First-principles data

[PET-MAD-S 1.6 (machine-learned potential)] Au2InMg3 in P4/mmm: formation energy = -0.5 eV per atom
[optB88-vdW] Hf2Se6Sn in C2/m, ultrathin sheet, 1 layer: formation energy = -0.9 eV per atom
[r2SCAN meta-GGA] yttrium oxyorthogermanate (Y2GeO5) in C2/c: formation energy = -3.2 eV per atom
[MACE-MPA-0 (machine-learned potential)] RuZn4 in I4/m: formation energy = -0.1 eV per atom